Computed values

With PET-OMat-S (machine-learned potential), we obtain for VTa8 [I4/mmm] an elastic constant C44 of 35.55 GPa, a Poisson's ratio (Hill average) of 0.410, a longitudinal speed of sound in a polycrystal of 3.879 km/s, a transverse speed of sound in a polycrystal of 1.515 km/s and an elastic Debye temperature of 195.9 K.